Computed values

[r2SCAN+rVV10//rev-vdW-DF2] the reaction H2* → 2 H* on Si-terminated tetragonal WSi2(112) precovered with 7.2 F per nm², 1.24 nm² cell (remark: not checked against measurements; the surface itself rearranges; may include a further rebuilding of the surface): reaction energy (each species adsorbed separately) = -0.69 eV
[detailed balance with unit sticking on rev-vdW-DF2] Ir(CH2CHCHCH2)Cp adsorbed on Ir(100) (remark: this method missed its lab check on binding energies): log10 of the desorption rate constant in s⁻¹ (200 °C) = 1.4, log10 of the desorption rate constant in s⁻¹ (300 °C) = 4.1, log10 of the desorption rate constant in s⁻¹ (400 °C) = 6.0
[harmonic transition-state theory on optB88-vdW//rev-vdW-DF2] Al(CH₃)₃* → Al(CH₃)₂* + CH₃* step on a mixed Al/Ir-terminated IrAl(110) slab carrying 2.9 co-adsorbed PF₃ per nm², lateral cell area: 1.02 nm² (remark: the same calculation in rev-vdW-DF2 missed its lab check on clean surfaces' barriers; a bond is so stretched that an adsorbate may be little more than its pieces; no saddle, as the path falls straight to the products): log10 of the backward rate constant in s⁻¹ (300 °C, per site at unit coverages) = 6.6
[hybrid DFT (HSE06)] P vacancy near the HfO₂/InP(001) (In-terminated) interface, 2.0 Å into the InP from interface 2, the lower cation-terminated (001) face of InP against HfO2, at a site bonded to 4 In (remark: one site in one model): net spin moment (charge state 0) = 1 μB, shortest distance across the vacancy, In-In (charge state 0) = 3.17 Å, largest Hirshfeld spin of one atom, on In (charge state 0) = 0.37 μB
[optB86b-vdW on r2SCAN geometries] Ta₄N₅ [No. 87], dissolved Mo, rich limits from the elemental reference phases or the onset of spontaneous vacancy formation, neglecting secondary compound phases (remark: not checked against measurements): equilibrium activation energy of diffusion as an interstitial, from its most stable site (Ta-rich) = 5.10 eV, equilibrium activation energy of diffusion as an interstitial, from its most stable site (N-rich) = 7.65 eV
[r2SCAN with HSE06 band edges + a polaron self-interaction correction] HfZrO4 [P21], Ca on Zr's site, an ordered alloy (remark: a charge may not be stable): zero phonon line (electron capture at charge -1) = 4.66 eV, relaxation energy (electron capture at charge -1) = 1.11 eV, mean phonon energy (electron capture at charge -1) = 54 meV, lower bound on the Huang Rhys factor (electron capture at charge -1) = 20.5, classical barrier to nonradiative capture (electron capture at charge -1) = 2.84 eV, emission width at 300 K (electron capture at charge -1) = 0.65 eV
[HSE06 on r2SCAN+rVV10 geometries] Pca2₁ Hf₀.₅Zr₀.₅O₂ with Al on 6.25% and Ta on 6.25% of the cation sites, film orientation (001), biaxial strain 0%, one Hf₁₄Zr₁₄Al₂Ta₂O₆₄ SQS, switching path: uniform, via Pbcm, oxygen through the cation planes (remark: not checked against measurements): switching barrier = 181.7 meV per formula unit
[LAK ΔSCF on r2SCAN geometries] amorphous mixed oxide of indium, gallium and zinc in the atomic proportions 1:2:1, O atom (of a hydroxyl; neighbours Ga at 1.88 Å (which has 4 O), In at 2.21 Å (6 O); H at 1.000 Å; 1.0 Å from the defect) at interstitial H (charge +1; as a hydroxyl; nearest metals Ga at 2.3 Å, In at 2.6 Å, Ga at 2.8 Å, Ga at 2.8 Å and Ga at 2.9 Å) (remark: a learned potential made the glass; without the cell's charged background, about 0.2 eV higher per unit of positive charge): core-level O 1s binding-energy shift (relative to its element's mean in the defect-free film) = 1.69 eV